Simulation summary

formula & symmetry & case & theory & remark & result & experimental value \\
\hline
ZnO & Pnma & (100) surface, 8.5 Å film & DFT (r2SCAN) & - & electron affinity 4.42 eV & ZnO (P63mc): electron affinity 4.5 eV \\
monoclinic Na$_{2}$TiNi$_{2}$S$_{4}$(010) & C2/m, monoclinic & 7.0 Å film & SevenNet-0 (machine-learned potential) & - & surface energy 0.49 J m-2 & - \\
monoclinic CsKCdPbO$_{4}$ & P2/m, monoclinic & - & mBEEF & doubtful & m$_{h}$* (harmonic average over directions) 1.405 m0 & - \\
trigonal InAl$_{2}$NAs$_{2}$(11$\bar{2}$0) & P3m1, trigonal & 3.9 Å film & r2SCAN+rVV10 & - & theoretical bandgap energy 1.98 eV & - \\
Si$_{2}$Se & - & Bi$_\text{Se}$ in a sheet, 1 in 16 & DFT (r2SCAN) & - & ΔE$_{sub}$ 1.42 eV & - \\
tetragonal HfNbMn$_{2}$(110) & P4/mmm, tetragonal & 6.5 Å film & DFT (r2SCAN) & doubtful & surface energy 1.91 J m-2 & - \\
orthorhombic HfZr$_{2}$Ru$_{3}$Ge$_{2}$Si & Amm2, orthorhombic & - & HISS & - & DOS near E$_{F}$ (about ±0.4 eV) 0.296 states/eV per atom & - \\
orthorhombic BaYAgS$_{2}$Se & Cmcm, orthorhombic & Sb$_\text{Se}$, 1 in 6 & r2SCAN+D3(BJ) & - & M$_{tot}$ per cell 1 μB; largest local spin magnetic moment μ$_{spin}$ 0.242 μB & - \\
monoclinic Hf$_{3}$CuGa$_{3}$ & C2/m, monoclinic & - & SCAN+rVV10 & - & DOS near E$_{F}$ (about ±0.4 eV) 0.548 states/eV per atom & - \\
orthorhombic Ba$_{4}$MgZn$_{3}$Ge$_{4}$ & Imm2, orthorhombic & - & rev-vdW-DF2 & doubtful: it includes the strain energy of another functional's geometry & E$_{mix}$ (ref. BaZnGe and BaMgGe, both P63/mmc) 11.13 meV per atom & - \\
monoclinic In$_{5}$Ga$_{3}$P$_{4}$As$_{4}$ & Cm, monoclinic & - & LAK & doubtful: it includes the strain energy of another functional's geometry & E$_{mix}$ (ref. In$_{2}$PAs and Ga$_{2}$PAs, both Pmc21) 27.24 meV per atom & - \\
monoclinic Ca$_{2}$MnBr$_{6}$ & C2/m, monoclinic & nanosheet, 2 layers & r2SCAN+rVV10 & - & magnetic moment 0.56 μB per atom & - \\